[DFT (r2SCAN)] Y5ScAs6 in C2/m: density of electronic states at ε_F = 0.083 per eV per atom
[DFT (r2SCAN)] SrIrGe in P2_13: density of electronic states at ε_F = 0.71 per eV per atom
[DFT (r2SCAN)] YNiGaAl3 in Cmcm: density of electronic states at ε_F = 0.32 per eV per atom
[DFT (r2SCAN)] La2Mn2Si2C in C2/m: density of electronic states at ε_F = 0.47 per eV per atom
[DFT (r2SCAN)] Sc2V4Ge3C3 in C2/c: density of electronic states at ε_F = 0.58 per eV per atom
[DFT (r2SCAN)] Sc2MoGe2 in P4/mbm: density of electronic states at ε_F = 0.37 per eV per atom
[DFT (r2SCAN)] Mn2TaSe4 in P-1: density of electronic states at ε_F = 0.060 per eV per atom
[DFT (r2SCAN)] Hf2MoSn in P4/mmm: density of electronic states at ε_F = 0.38 per eV per atom